Computed values

PBEsol on HSE06 geometries run on 4H-silicon carbide in P63mc, O-Si pair (O(i)–Si(C)), 4H polytype, charge -1, spin 1/2, on the hexagonal site of C, about Cs symmetry, nucleus: Si with 4 C at 1.88 to 1.89 Å, 4.89 Å from the atom with the most spin (remark: this charge is never the stable one; the isotropic part lacks core polarization) finished: Fermi-contact hyperfine coupling a for silicon-29 = -28.3 MHz, ²⁹Si anisotropic hyperfine parameter b (with A∥ = a + 2b) = -2.22 MHz